| formula | symmetry | system | method | theoretical minimum direct energy gap [eV] |
|---|---|---|---|---|
| beta-Ge3N4 | - | +3% biaxial strain in the (11-20) plane | r2SCAN meta-GGA | 2.223 |
| Bi3SbS3 | P21/m | -1% biaxial strain in the (100) plane | revM06 | 2.433 |